Computed values

DFT (r2SCAN) gives Li_i at the 90° Si-core Shockley partial in the basal plane of SiC (space group P63mc) (4H polytype, Burgers vector 1/3⟨1-100⟩, line along ⟨11-20⟩, glide plane (0001), core structure: glide set, with the double-period reconstruction, one defect per 12.3 Å of line) (remark: this method missed its lab check in Si) a binding energy to the dislocation (positive if they attract, Fermi level 0.48 eV above the valence band) of 0.55 eV and a binding energy to the dislocation (positive if they attract, Fermi level 2.4 eV above the valence band) of 0.55 eV.